First-principles data

compound	symmetry	system	theory	result
Zr2N2S	P-3m1	(11-20) surface, 3.6 Å film	hybrid DFT (HSE06)	mean nearest-neighbour distance 2.122 Å; slab thickness d between the centres of the outermost atoms 1.937 Å; shortest interatomic distance 1.972 Å
Ag2PdF4	-	(010) film, about 9 Å thick (on the ordered crystal's own axes), with Cl for the outermost F	DFT (PBEsol)	mean nearest-neighbour distance 2.125 Å; thickness t measured between outermost atomic centres 8.823 Å; separation between a replacement atom and the closest atom in the rest of the thin film 2.274 Å
hexagonal TaNiCu	No. 187	(11-20) surface, t_film = 6.2 Å	DFT (r2SCAN)	mean nearest-neighbour distance 2.484 Å; slab thickness d between the centres of the outermost atoms 4.392 Å; shortest interatomic distance 2.358 Å
monoclinic WMoS₂Te₂	No. 6	atomically thin sheet, 3L	r2SCAN+rVV10	mean nearest-neighbour distance 2.507 Å; thickness t measured between outermost atomic centres 17.63 Å; average interlayer spacing 6.883 Å